| formula | space group | system | functional | lattice constant a [Å] | lattice constant c [Å] | density [g/cm³] | mean distance to the nearest neighbour [Å] | shortest distance from W to its first shell of neighbours [Å] | longest distance from W to its first shell of neighbours [Å] |
|---|---|---|---|---|---|---|---|---|---|
| ordered W$_{0.25}$Mo$_{0.75}$Se$_{0.25}$Te$_{1.75}$ | #156 | -1.5% uniaxial strain along [11-20] | rev-vdW-DF2 | 3.500 | 27.97 | 8.154 | 2.696 | 2.725 | 2.736 |